[r2SCAN with HSE06 band edges] TaV2 on 4H-SiC(000-1) (remark: this method failed its lab check): n-type Schottky barrier = 0.76 eV, p-type Schottky barrier = 2.37 eV
[r2SCAN+rVV10 with HSE06 band edges] As(0001)/monolayer ZrSe2 contact (remark: this method failed a lab check: a barrier's change between two contacts, against spectra): n-type Schottky barrier = 0.236 eV, p-type Schottky barrier = 0.806 eV
[r2SCAN with HSE06 band edges] interface between PdH and AlGaAs2(001) (remark: this method failed its lab check): n-type Schottky barrier = 0.98 eV, p-type Schottky barrier = 0.76 eV
[r2SCAN+rVV10 with HSE06 band edges] cubic ScAl3(100) deposited on chalcopyrite CaGeN2(100) (remark: this method failed a lab check: a barrier's change between two metals on one substrate): n-type Schottky barrier = 1.82 eV, p-type Schottky barrier = 2.19 eV
[r2SCAN+rVV10 with HSE06 band edges] Im-3m Fe(110) on F-43m GaP(110) (remark: this method failed a lab check: a barrier's change between two metals on one substrate): n-type Schottky barrier = 1.01 eV, p-type Schottky barrier = 1.20 eV
[r2SCAN with HSE06 band edges] interface between YB2 and Ge(100) (remark: this method failed its lab check): n-type Schottky barrier = 0.15 eV, p-type Schottky barrier = 0.50 eV
[r2SCAN+rVV10 with HSE06 band edges] fcc Cu(111) deposited on thortveitite-type Lu2Si2O7(110) (remark: this method failed a lab check: a barrier's change between two metals on one substrate): n-type Schottky barrier = 2.35 eV, p-type Schottky barrier = 4.37 eV
[r2SCAN+rVV10 with HSE06 band edges] tetragonal TiAl3(101) deposited on trigonal CaMg2N2(0001) (remark: this method failed a lab check: a barrier's change between two metals on one substrate): n-type Schottky barrier = 1.41 eV, p-type Schottky barrier = 1.89 eV